Simulation summary

GeSi3 (Cmcm), C substituting for Ge, under +2.4% of biaxial strain in the (010) plane, 1 in 8 by PBEsol → lattice constant a 7.947 Å, lattice constant b 10.48 Å, lattice constant c 3.974 Å, mean distance from the doped site to its 4 nearest neighbours 2.034 Å, change in volume per atom -2.882 %
B2 GaCo, substitutional Sn impurity at the Co site, 1 in 16 by r2SCAN → lattice constant a 2.900 Å, mean distance from the doped site to its 8 nearest neighbours 2.702 Å, change in volume per atom 6.039 %
Sr2CaIn2As4 (P-1) by r2SCAN → lattice constant a 4.241 Å, lattice constant b 7.550 Å, lattice constant c 8.363 Å
germanium(IV) sulfide (Fdd2), substitutional Sn impurity at the S site (site 1 of 3), 1 in 24 by HSE06 → lattice constant a 10.91 Å, lattice constant b 23.19 Å, lattice constant c 8.265 Å, mean distance from the doped site to its 2 nearest neighbours 2.773 Å, change in volume per atom 0.476 %
FeSi-type ruthenium monosilicide (P2_13), substitutional Se impurity at the Ru site, 1 in 16 by r2SCAN → lattice constant a 4.727 Å, mean distance from the doped site to its 13 nearest neighbours 2.779 Å, change in volume per atom 1.350 %
Hf2NbGa (P4/mmm) by r2SCAN → lattice constant a 3.457 Å, lattice constant c 6.393 Å, density 11.29 g/cm³, mean distance to the nearest neighbour 2.919 Å, shortest distance between two atoms 2.918 Å
CuYBaSe3 (Cmcm) by r2SCAN → lattice constant a 4.168 Å, lattice constant b 14.02 Å, lattice constant c 10.65 Å
NbTl3S4 (I-43m) by r2SCAN → lattice constant a 7.731 Å